Calculated properties

[DFT-HSE06] monoclinic HfO2 [No. 14], Hf-site Na (Na_Hf), total magnetic moment 1 μB for q = -2 and 0 μB for q = -3 (remark: one charge is never the lowest (negative U); the host also self-traps holes; from an extrapolated curve; such barriers missed their lab check, and real ones can be far lower): classical barrier for hole capture at charge state -3 (configuration-coordinate diagram) = 0.00 eV, Marcus barrier height for hole trapping at the defect with charge -3 = 0.00 eV
[DD-r2SCAN] 4H-SiC [No. 186], C-site F (F_C), quasi-cubic C site, spin moment 0 μB in charge state +1 and 1 μB in charge state 0 (remark: from an extrapolated curve; such barriers missed their lab check, and real ones can be far lower): classical electron capture barrier at charge +1 from the configuration coordinate diagram = 0.00 eV, ΔE_b for e⁻ capture (Marcus), initial charge state +1 = 0.01 eV, Marcus barrier height for hole trapping at the defect with charge 0 = 1.82 eV